Simulation summary

Ge₂P₆SiZn₃ [C2] by PET-MAD-S 1.6+D3(BJ) (machine-learned potential) → shear modulus (Hill average) 49.45 GPa, Young's modulus (Hill average) 123.1 GPa, highest zone-centre vibration of the computed cell 454.9 cm⁻¹, energy of mixing from ZnGeP2 and ZnSiP2 in the P-4m2 structure -0.924 meV/atom, Poisson's ratio (Hill average) 0.244, longitudinal speed of sound in a polycrystal 6.057 km/s
alpha-Sr2CrO4 [I4/mmm] by LDA+U → magnetic moment 0.29 μB per atom
HfSe₆Sn₂ [C2/m] by DFT-HSE06 (remark: doubtful: it includes the strain energy of another functional's geometry) → formation energy -0.73 eV per atom
TiV2O4 [Imma] by optPBE-vdW → magnetic moment 0.00 μB per atom
ordered AlP₀.₅Sb₀.₅ [Pmc2₁], +0.5% biaxial strain in the (001) plane by PET-OMat-S+D3(BJ) (machine-learned potential) → volume 24.5 Å³ per atom
InN₄Sc₂Y [I-4m2] by EV93 → hole mass (harmonic mean over directions) 0.430 m_e
Cu₂PtTi [P4/mmm] by PET-OMat-S (machine-learned potential) → bulk modulus 151 GPa
3R-niobium diselenide [R3m], +1% biaxial strain in the (0001) plane, other dimensions held by r²SCAN+D3(BJ) → calculated band gap 0.00 eV; vs observed: unstrained NbSe2 (P63/mmc): band gap = 0 eV (a metal, no gap)
AlAsGa₂P₂ [I-4m2] by WC → elastic constant C33 119.2 GPa, elastic constant C44 58.33 GPa, Poisson's ratio (Hill average) 0.251, Vickers hardness (empirical estimate) 6.974 GPa, longitudinal speed of sound in a polycrystal 5.965 km/s, transverse speed of sound in a polycrystal 3.439 km/s
AgLaMgP₂ [P3m1], on the lattice of MgLaAuP2 by PBEsol+D3 → calculated band gap 0.57 eV
InGaAl2P4 [I-4] by PET-OMAD-S (machine-learned potential) → volume 21.5 Å³ per atom
F₆Ga₂Pd [Fm-3m] by DD-RSH-CAM → calculated smallest direct gap 3.946 eV